Calculated properties

HSE06 ΔSCF on r²SCAN+rVV10 geometries gives a surface Zn atom (bonded to 3 O, and to C of the adsorbate; 1.1 Å below the adsorbate-free surface's top heavy atom) beside intact adsorbed CO on hydroxylated wurtzite ZnO(0001), with 5.6 bridging OH per nm² (coverage 0.92 per nm²) (remark: the slab has an unscreened polarization field; the slab's own field lowers the top's lines by roughly 0.2 eV against the substrate's; its calibration, in a metal, may not carry over; a bond of the surface opens) a core-level Zn 2p3/2 binding energy (from the vacuum level of the adsorbate-free surface, calibrated to one measured line) of 1024.15 eV.